First-principles data

HSE06 on r2SCAN geometries run on amorphous In-Ga-Zn oxide (In:Ga:Zn = 3:1:2), O atom (bonded to 2 In and 1 Zn; to 1 In, 1 Ga and 1 Zn without the defect; 2.95 Å from the defect) at an O vacancy holding two H (charge +2; as one H on metal and a hydroxyl; the missing O was bonded to 4 In; nearest metals In at 2.0 Å, In at 2.2 Å, In at 2.3 Å, In at 2.5 Å and Ga at 3.5 Å) (remark: such values missed their lab check; a learned potential made the glass; includes a lasting rearrangement of the glass) finished: ¹⁷O quadrupole coupling constant (C_Q) = 3.19 MHz